Relaxed structures from a DFT study of these cases:
- the etch step (*Si)CF3 + F(g) → *Si• + CF4(g) (F• breaking the last C-Si back bond, from the C side; once the site has reacted with 2 F2; C in place of the reacting Si atom) on Si(100)-(2×1), with one F on each dimer atom
- the etch step F(g) → F (on its neighbour Si), with the surface's Si-Si parted (the first reaction of F• near the C-Si back bond of (*Si)CF3; once the site has reacted with 2 F2; C in place of the reacting Si atom) on Si(100)-(2×1), with one F on each dimer atom

They can include metastable forms and reference structures, such as a clean host or a free molecule. Learned potentials proposed many of the starting structures, and made any amorphous part.

A slab (CF12H16Si55), relaxed in r2SCAN+rVV10 with the first 32 atoms held:
84
Lattice="10.8715 0 0 0 10.8715 0 0 0 22.5" pbc="T T F"
H 0.81 0.81 6
H 6.24 0.8 6
H 1.91 1.91 6
H 7.35 1.91 6
H 3.52 3.52 6
H 8.96 3.52 6
H 4.63 4.63 6
H 10.07 4.63 6
H 0.8 6.24 6
H 6.24 6.24 6
H 1.91 7.35 6
H 7.35 7.35 6
H 3.52 8.96 6
H 8.96 8.96 6
H 4.63 10.07 6
H 10.07 10.07 6
Si 0 0 6.93
Si 5.44 0 6.93
Si 2.72 2.72 6.93
Si 8.15 2.72 6.93
Si 0 5.44 6.93
Si 5.44 5.44 6.93
Si 2.72 8.15 6.93
Si 8.15 8.15 6.93
Si 4.08 1.36 8.29
Si 9.51 1.36 8.29
Si 1.36 4.08 8.29
Si 6.79 4.08 8.29
Si 4.08 6.79 8.29
Si 9.51 6.79 8.29
Si 1.36 9.51 8.29
Si 6.79 9.51 8.29
Si 8.13 0.02 9.646
Si 0.002 2.725 9.649
Si 8.183 5.407 9.614
Si 2.697 5.453 9.649
Si 0.019 8.124 9.648
Si 5.41 8.173 9.637
Si 2.725 0.006 9.677
Si 5.442 2.699 9.654
Si 6.851 6.824 10.879
Si 9.531 9.527 10.925
Si 1.396 1.432 11.026
Si 9.491 4.047 11.023
Si 4.082 4.098 10.952
Si 6.771 1.346 11.073
Si 1.338 6.761 11.08
Si 4.054 9.481 11.07
Si 5.534 5.443 12.178
Si 8.152 8.182 12.248
Si 0.023 10.867 12.266
Si 8.158 2.702 12.437
Si 2.744 2.851 12.415
Si 10.787 5.407 12.429
Si 2.707 8.101 12.478
Si 5.39 10.854 12.452
Si 4.252 6.714 13.636
Si 9.496 1.22 13.706
Si 6.779 4.147 13.699
Si 9.421 6.851 13.704
Si 6.806 9.438 13.717
Si 1.293 9.524 13.736
Si 3.996 1.387 13.761
Si 1.179 3.994 13.829
F 3.636 5.427 14.421
Si 10.339 8.631 14.921
Si 8.612 10.307 14.93
Si 2.183 0.449 14.951
Si 0.389 2.072 14.951
Si 5.471 2.706 15.016
Si 7.657 5.94 14.951
Si 5.941 7.643 14.957
F 1.562 6.448 15.248
C 1.29 5.126 15.448
F 6.525 1.709 15.688
F 0.015 5.116 15.937
F 4.74 3.46 16.203
F 2.085 4.692 16.422
F 8.052 5.528 16.443
F 5.518 8.055 16.444
F 10.674 8.284 16.446
F 2.579 0.078 16.456
F 0.019 2.389 16.475
F 8.303 10.641 16.461

A slab (CF12H16Si55), relaxed in r2SCAN+rVV10 with the first 32 atoms held:
84
Lattice="10.8715 0 0 0 10.8715 0 0 0 25" pbc="T T F"
H 0.81 0.81 6
H 6.24 0.8 6
H 1.91 1.91 6
H 7.35 1.91 6
H 3.52 3.52 6
H 8.96 3.52 6
H 4.63 4.63 6
H 10.07 4.63 6
H 0.8 6.24 6
H 6.24 6.24 6
H 1.91 7.35 6
H 7.35 7.35 6
H 3.52 8.96 6
H 8.96 8.96 6
H 4.63 10.07 6
H 10.07 10.07 6
Si 0 0 6.93
Si 5.44 0 6.93
Si 2.72 2.72 6.93
Si 8.15 2.72 6.93
Si 0 5.44 6.93
Si 5.44 5.44 6.93
Si 2.72 8.15 6.93
Si 8.15 8.15 6.93
Si 4.08 1.36 8.29
Si 9.51 1.36 8.29
Si 1.36 4.08 8.29
Si 6.79 4.08 8.29
Si 4.08 6.79 8.29
Si 9.51 6.79 8.29
Si 1.36 9.51 8.29
Si 6.79 9.51 8.29
Si 8.13 0.02 9.646
Si 0.002 2.725 9.649
Si 8.183 5.407 9.614
Si 2.697 5.453 9.649
Si 0.019 8.124 9.648
Si 5.41 8.173 9.637
Si 2.725 0.006 9.677
Si 5.442 2.699 9.654
Si 6.851 6.824 10.878
Si 9.531 9.528 10.925
Si 1.396 1.432 11.026
Si 9.491 4.047 11.023
Si 4.083 4.098 10.953
Si 6.771 1.346 11.073
Si 1.338 6.761 11.08
Si 4.054 9.482 11.07
Si 5.535 5.443 12.178
Si 8.152 8.182 12.248
Si 0.023 10.867 12.267
Si 8.157 2.701 12.437
Si 2.744 2.851 12.415
Si 10.787 5.407 12.429
Si 2.707 8.101 12.478
Si 5.39 10.854 12.452
Si 4.251 6.714 13.635
Si 9.495 1.219 13.707
Si 6.779 4.147 13.698
Si 9.421 6.851 13.704
Si 6.805 9.436 13.717
Si 1.292 9.524 13.737
Si 3.995 1.387 13.761
Si 1.179 3.994 13.829
F 3.634 5.425 14.416
Si 10.339 8.63 14.922
Si 8.611 10.306 14.93
Si 2.183 0.449 14.951
Si 0.389 2.072 14.952
Si 5.47 2.707 15.016
Si 7.657 5.939 14.951
Si 5.94 7.641 14.959
F 1.563 6.448 15.249
C 1.289 5.125 15.448
F 6.524 1.711 15.69
F 0.015 5.116 15.938
F 4.739 3.462 16.202
F 2.085 4.691 16.422
F 8.053 5.527 16.444
F 5.519 8.054 16.445
F 10.673 8.284 16.446
F 2.58 0.079 16.456
F 0.019 2.389 16.476
F 8.302 10.64 16.461

A slab (CF13H16Si55, net moment 1 μB), relaxed in r2SCAN+rVV10 with the first 32 atoms held:
85
Lattice="10.8715 0 0 0 10.8715 0 0 0 25" pbc="T T F"
H 0.81 0.81 6
H 6.24 0.8 6
H 1.91 1.91 6
H 7.35 1.91 6
H 3.52 3.52 6
H 8.96 3.52 6
H 4.63 4.63 6
H 10.07 4.63 6
H 0.8 6.24 6
H 6.24 6.24 6
H 1.91 7.35 6
H 7.35 7.35 6
H 3.52 8.96 6
H 8.96 8.96 6
H 4.63 10.07 6
H 10.07 10.07 6
Si 0 0 6.93
Si 5.44 0 6.93
Si 2.72 2.72 6.93
Si 8.15 2.72 6.93
Si 0 5.44 6.93
Si 5.44 5.44 6.93
Si 2.72 8.15 6.93
Si 8.15 8.15 6.93
Si 4.08 1.36 8.29
Si 9.51 1.36 8.29
Si 1.36 4.08 8.29
Si 6.79 4.08 8.29
Si 4.08 6.79 8.29
Si 9.51 6.79 8.29
Si 1.36 9.51 8.29
Si 6.79 9.51 8.29
Si 8.131 0.018 9.647
Si 0.002 2.725 9.65
Si 8.182 5.408 9.617
Si 5.411 8.173 9.639
Si 2.725 0.007 9.679
Si 5.443 2.699 9.657
Si 2.698 5.452 9.651
Si 0.02 8.123 9.65
Si 6.852 6.825 10.882
Si 9.53 9.525 10.927
Si 1.396 1.432 11.024
Si 9.491 4.049 11.023
Si 4.082 4.097 10.955
Si 6.772 1.344 11.073
Si 1.338 6.759 11.082
Si 4.053 9.481 11.07
Si 5.534 5.444 12.184
Si 8.156 8.179 12.257
Si 0.023 10.867 12.265
Si 8.159 2.702 12.44
Si 2.742 2.849 12.417
Si 10.786 5.405 12.438
Si 2.707 8.1 12.482
Si 5.391 10.853 12.456
Si 4.251 6.716 13.645
Si 9.497 1.218 13.705
Si 6.781 4.148 13.699
Si 9.424 6.85 13.717
Si 6.805 9.436 13.721
Si 1.292 9.525 13.732
Si 3.993 1.386 13.761
Si 1.179 3.989 13.832
F 3.631 5.426 14.419
Si 10.339 8.641 14.933
Si 8.608 10.31 14.933
Si 2.182 0.446 14.957
Si 0.388 2.067 14.959
Si 5.472 2.705 15.021
Si 7.655 5.939 14.967
Si 5.939 7.645 14.97
F 1.553 6.436 15.262
C 1.286 5.114 15.455
F 6.526 1.704 15.684
F 0.006 5.088 15.928
F 4.744 3.46 16.204
F 2.081 4.666 16.416
F 5.517 8.071 16.45
F 2.589 0.065 16.453
F 0.008 2.376 16.478
F 8.044 5.512 16.452
F 10.681 8.33 16.455
F 8.298 10.651 16.46
F 0.693 6.175 18.228

A slab (CF13H16Si55, net moment 1 μB), relaxed in r2SCAN+rVV10 with the first 32 atoms held:
85
Lattice="10.8715 0 0 0 10.8715 0 0 0 25" pbc="T T F"
H 0.81 0.81 6
H 6.24 0.8 6
H 1.91 1.91 6
H 7.35 1.91 6
H 3.52 3.52 6
H 8.96 3.52 6
H 4.63 4.63 6
H 10.07 4.63 6
H 0.8 6.24 6
H 6.24 6.24 6
H 1.91 7.35 6
H 7.35 7.35 6
H 3.52 8.96 6
H 8.96 8.96 6
H 4.63 10.07 6
H 10.07 10.07 6
Si 0 0 6.93
Si 5.44 0 6.93
Si 2.72 2.72 6.93
Si 8.15 2.72 6.93
Si 0 5.44 6.93
Si 5.44 5.44 6.93
Si 2.72 8.15 6.93
Si 8.15 8.15 6.93
Si 4.08 1.36 8.29
Si 9.51 1.36 8.29
Si 1.36 4.08 8.29
Si 6.79 4.08 8.29
Si 4.08 6.79 8.29
Si 9.51 6.79 8.29
Si 1.36 9.51 8.29
Si 6.79 9.51 8.29
Si 5.439 2.7 9.65
Si 8.18 5.409 9.613
Si 0.021 8.122 9.641
Si 5.404 8.176 9.64
Si 2.729 0.005 9.673
Si 8.134 0.024 9.65
Si 0 2.719 9.654
Si 2.693 5.465 9.65
Si 4.08 4.105 10.942
Si 6.841 6.82 10.878
Si 9.536 9.505 10.933
Si 1.416 1.423 11.038
Si 9.491 4.049 11.021
Si 6.765 1.345 11.069
Si 1.332 6.776 11.086
Si 4.051 9.494 11.077
Si 10.853 0.03 12.245
Si 5.531 5.434 12.18
Si 8.138 8.176 12.249
Si 8.146 2.706 12.423
Si 2.748 2.87 12.409
Si 10.781 5.418 12.422
Si 2.691 8.131 12.479
Si 5.394 10.859 12.459
Si 4.241 6.718 13.618
Si 9.462 1.203 13.696
Si 4.008 1.42 13.745
Si 6.79 4.157 13.7
Si 9.426 6.865 13.695
Si 6.801 9.429 13.727
Si 1.151 3.984 13.807
F 3.565 5.465 14.404
Si 1.693 9.22 14.367
Si 0.347 2.069 14.909
Si 7.662 5.955 14.948
Si 8.625 10.284 14.928
Si 2.196 0.562 14.982
Si 5.477 2.725 15.016
Si 5.924 7.634 14.959
Si 10.347 8.597 14.986
F 1.476 6.352 15.359
C 1.22 5.029 15.476
F 2.656 8.572 15.518
F 6.519 1.72 15.693
F 10.808 4.976 15.943
F 4.741 3.492 16.189
F 10.838 2.344 16.437
F 2.012 4.544 16.432
F 8.049 5.535 16.44
F 2.606 0.469 16.53
F 5.53 8.035 16.452
F 10.423 8.164 16.528
F 8.317 10.642 16.453

A slab (F9H16Si55, net moment 1 μB), relaxed in r2SCAN+rVV10 with the first 32 atoms held:
80
Lattice="10.8715 0 0 0 10.8715 0 0 0 25" pbc="T T F"
H 0.81 0.81 6
H 6.24 0.8 6
H 1.91 1.91 6
H 7.35 1.91 6
H 3.52 3.52 6
H 8.96 3.52 6
H 4.63 4.63 6
H 10.07 4.63 6
H 0.8 6.24 6
H 6.24 6.24 6
H 1.91 7.35 6
H 7.35 7.35 6
H 3.52 8.96 6
H 8.96 8.96 6
H 4.63 10.07 6
H 10.07 10.07 6
Si 0 0 6.93
Si 5.44 0 6.93
Si 2.72 2.72 6.93
Si 8.15 2.72 6.93
Si 0 5.44 6.93
Si 5.44 5.44 6.93
Si 2.72 8.15 6.93
Si 8.15 8.15 6.93
Si 4.08 1.36 8.29
Si 9.51 1.36 8.29
Si 1.36 4.08 8.29
Si 6.79 4.08 8.29
Si 4.08 6.79 8.29
Si 9.51 6.79 8.29
Si 1.36 9.51 8.29
Si 6.79 9.51 8.29
Si 8.133 0.019 9.647
Si 5.456 2.699 9.65
Si 10.864 2.734 9.645
Si 8.159 5.419 9.647
Si 2.698 5.457 9.649
Si 0.019 8.133 9.648
Si 5.42 8.161 9.645
Si 2.735 10.858 9.641
Si 4.076 4.078 10.935
Si 9.516 9.517 10.936
Si 1.376 1.37 10.95
Si 9.514 4.076 11.046
Si 6.781 6.787 10.96
Si 4.084 9.513 11.043
Si 6.798 1.364 11.077
Si 1.362 6.797 11.076
Si 10.87 0.016 12.265
Si 2.736 2.741 12.292
Si 5.405 5.423 12.296
Si 8.155 8.155 12.263
Si 10.855 5.434 12.448
Si 2.723 8.183 12.446
Si 5.431 10.857 12.445
Si 8.174 2.73 12.454
Si 9.562 1.303 13.745
Si 4.013 1.381 13.722
Si 1.311 3.945 13.675
Si 6.773 4.152 13.726
Si 4.155 6.814 13.729
Si 9.461 6.852 13.727
Si 6.859 9.465 13.726
Si 1.303 9.579 13.724
F 3.232 5.923 14.719
Si 10.378 8.655 14.92
Si 8.663 10.358 14.942
Si 2.209 0.495 14.95
Si 0.49 2.196 14.969
Si 5.417 2.739 15.014
Si 7.667 5.957 14.954
Si 5.964 7.683 14.964
F 6.392 1.768 15.825
F 4.579 3.566 16.082
F 2.619 0.093 16.445
F 10.768 8.268 16.425
F 0.092 2.589 16.467
F 8.062 5.547 16.451
F 5.576 8.086 16.463
F 8.327 10.679 16.47

A slab (CF13H16Si55, net moment 1 μB), relaxed in r2SCAN+rVV10 with the first 32 atoms held:
85
Lattice="10.8715 0 0 0 10.8715 0 0 0 25" pbc="T T F"
H 0.81 0.81 6
H 6.24 0.8 6
H 1.91 1.91 6
H 7.35 1.91 6
H 3.52 3.52 6
H 8.96 3.52 6
H 4.63 4.63 6
H 10.07 4.63 6
H 0.8 6.24 6
H 6.24 6.24 6
H 1.91 7.35 6
H 7.35 7.35 6
H 3.52 8.96 6
H 8.96 8.96 6
H 4.63 10.07 6
H 10.07 10.07 6
Si 0 0 6.93
Si 5.44 0 6.93
Si 2.72 2.72 6.93
Si 8.15 2.72 6.93
Si 0 5.44 6.93
Si 5.44 5.44 6.93
Si 2.72 8.15 6.93
Si 8.15 8.15 6.93
Si 4.08 1.36 8.29
Si 9.51 1.36 8.29
Si 1.36 4.08 8.29
Si 6.79 4.08 8.29
Si 4.08 6.79 8.29
Si 9.51 6.79 8.29
Si 1.36 9.51 8.29
Si 6.79 9.51 8.29
Si 8.13 0.017 9.638
Si 10.87 2.73 9.645
Si 2.705 5.446 9.645
Si 8.163 5.413 9.627
Si 0.037 8.112 9.648
Si 5.409 8.173 9.637
Si 2.724 0.009 9.671
Si 5.443 2.707 9.662
Si 6.817 6.825 10.919
Si 9.537 9.52 10.9
Si 1.394 1.433 11.015
Si 4.078 4.11 10.979
Si 9.484 4.052 11.018
Si 6.774 1.344 11.067
Si 1.366 6.744 11.084
Si 4.061 9.495 11.056
Si 0.004 0.005 12.239
Si 5.528 5.419 12.23
Si 8.179 8.175 12.234
Si 8.152 2.7 12.428
Si 2.756 2.824 12.417
Si 10.811 5.384 12.417
Si 5.405 10.845 12.446
Si 2.732 8.117 12.452
Si 9.485 1.211 13.692
Si 6.773 4.124 13.72
Si 9.459 6.84 13.679
Si 6.844 9.436 13.69
Si 1.279 9.528 13.674
Si 4.007 1.36 13.765
Si 1.162 3.922 13.81
Si 3.934 7.158 14.284
F 3.622 5.583 14.46
Si 2.189 0.401 14.93
Si 0.392 2.003 14.937
Si 7.725 5.895 14.923
Si 10.355 8.633 14.899
Si 8.623 10.302 14.916
Si 5.455 2.691 15.037
Si 6.107 7.644 14.989
F 1.354 6.345 15.234
C 1.197 5.012 15.445
F 3.228 7.928 15.509
F 6.496 1.715 15.752
F 10.801 4.907 15.94
F 4.687 3.476 16.179
F 2.572 0.022 16.433
F 2.031 4.649 16.415
F 8.109 5.496 16.422
F 10.703 8.304 16.422
F 8.315 10.642 16.444
F 0.037 2.289 16.47
F 5.974 8.092 16.524

A slab (CF13H16Si55), relaxed in r2SCAN+rVV10 with the first 32 atoms held:
85
Lattice="10.8715 0 0 0 10.8715 0 0 0 25" pbc="T T F"
H 0.81 0.81 6
H 6.24 0.8 6
H 1.91 1.91 6
H 7.35 1.91 6
H 3.52 3.52 6
H 8.96 3.52 6
H 4.63 4.63 6
H 10.07 4.63 6
H 0.8 6.24 6
H 6.24 6.24 6
H 1.91 7.35 6
H 7.35 7.35 6
H 3.52 8.96 6
H 8.96 8.96 6
H 4.63 10.07 6
H 10.07 10.07 6
Si 0 0 6.93
Si 5.44 0 6.93
Si 2.72 2.72 6.93
Si 8.15 2.72 6.93
Si 0 5.44 6.93
Si 5.44 5.44 6.93
Si 2.72 8.15 6.93
Si 8.15 8.15 6.93
Si 4.08 1.36 8.29
Si 9.51 1.36 8.29
Si 1.36 4.08 8.29
Si 6.79 4.08 8.29
Si 4.08 6.79 8.29
Si 9.51 6.79 8.29
Si 1.36 9.51 8.29
Si 6.79 9.51 8.29
Si 8.119 0.024 9.645
Si 0.009 2.726 9.645
Si 8.185 5.408 9.614
Si 0.021 8.123 9.649
Si 5.411 8.177 9.635
Si 2.727 0.007 9.678
Si 5.434 2.701 9.664
Si 2.704 5.443 9.656
Si 6.853 6.829 10.872
Si 9.523 9.528 10.912
Si 1.402 1.436 11.022
Si 4.071 4.083 10.982
Si 9.504 4.051 11.017
Si 6.757 1.343 11.083
Si 1.342 6.757 11.078
Si 4.055 9.482 11.073
Si 5.54 5.448 12.174
Si 8.154 8.189 12.246
Si 0.033 10.865 12.246
Si 8.174 2.695 12.42
Si 10.795 5.409 12.438
Si 2.727 2.828 12.461
Si 2.711 8.107 12.482
Si 5.377 10.847 12.486
Si 4.254 6.71 13.64
Si 9.498 1.197 13.683
Si 6.822 4.162 13.663
Si 9.445 6.879 13.694
Si 6.808 9.427 13.731
Si 1.297 9.551 13.686
Si 3.978 1.367 13.823
Si 1.154 3.987 13.864
F 3.635 5.407 14.394
Si 10.383 8.67 14.925
Si 8.619 10.302 14.933
Si 0.284 2.105 15.02
Si 5.516 2.74 15.005
Si 7.681 5.95 14.951
Si 5.945 7.63 14.972
F 1.584 6.477 15.198
Si 2.308 0.874 15.477
C 1.296 5.164 15.451
F 6.556 1.726 15.673
F 0.026 5.191 15.949
F 4.882 3.586 16.18
F 2.336 10.369 16.291
F 2.094 4.758 16.43
F 8.075 5.519 16.436
F 10.701 8.286 16.441
F 10.582 2.521 16.456
F 5.534 8.043 16.46
F 8.315 10.656 16.46
F 2.81 1.877 16.627

A slab (CF13H16Si55, net moment 1 μB), relaxed in r2SCAN+rVV10 with the first 32 atoms held:
85
Lattice="10.8715 0 0 0 10.8715 0 0 0 25" pbc="T T F"
H 0.81 0.81 6
H 6.24 0.8 6
H 1.91 1.91 6
H 7.35 1.91 6
H 3.52 3.52 6
H 8.96 3.52 6
H 4.63 4.63 6
H 10.07 4.63 6
H 0.8 6.24 6
H 6.24 6.24 6
H 1.91 7.35 6
H 7.35 7.35 6
H 3.52 8.96 6
H 8.96 8.96 6
H 4.63 10.07 6
H 10.07 10.07 6
Si 0 0 6.93
Si 5.44 0 6.93
Si 2.72 2.72 6.93
Si 8.15 2.72 6.93
Si 0 5.44 6.93
Si 5.44 5.44 6.93
Si 2.72 8.15 6.93
Si 8.15 8.15 6.93
Si 4.08 1.36 8.29
Si 9.51 1.36 8.29
Si 1.36 4.08 8.29
Si 6.79 4.08 8.29
Si 4.08 6.79 8.29
Si 9.51 6.79 8.29
Si 1.36 9.51 8.29
Si 6.79 9.51 8.29
Si 8.115 0.024 9.647
Si 0.011 2.725 9.644
Si 2.702 5.44 9.648
Si 8.185 5.408 9.612
Si 0.018 8.127 9.647
Si 5.413 8.179 9.637
Si 2.729 0.007 9.677
Si 5.436 2.7 9.665
Si 6.859 6.833 10.873
Si 9.524 9.535 10.914
Si 1.412 1.443 11.022
Si 9.503 4.047 11.014
Si 4.075 4.089 10.978
Si 6.753 1.342 11.093
Si 1.34 6.751 11.065
Si 4.059 9.487 11.076
Si 0.036 0.005 12.236
Si 5.549 5.446 12.168
Si 8.154 8.194 12.25
Si 8.182 2.691 12.421
Si 10.784 5.418 12.427
Si 2.731 2.843 12.46
Si 2.722 8.08 12.456
Si 5.366 10.854 12.502
Si 4.262 6.702 13.635
Si 1.25 9.473 13.628
Si 9.515 1.199 13.688
Si 6.827 4.16 13.66
Si 9.431 6.871 13.703
Si 6.806 9.431 13.736
Si 3.984 1.403 13.845
Si 1.153 4.012 13.852
F 3.645 5.398 14.389
Si 7.676 5.939 14.945
Si 10.366 8.644 14.926
Si 8.625 10.302 14.934
Si 0.288 2.142 15.024
Si 5.532 2.755 15.003
Si 5.946 7.626 14.97
F 1.609 6.495 15.202
C 1.303 5.184 15.441
Si 2.339 0.977 15.523
F 6.568 1.733 15.669
F 0.034 5.224 15.941
F 4.906 3.601 16.186
F 2.293 10.4 16.194
F 2.096 4.757 16.419
F 8.072 5.509 16.432
F 10.716 8.292 16.443
F 10.569 2.562 16.452
F 5.531 8.033 16.459
F 8.328 10.659 16.461
F 2.834 1.888 16.735
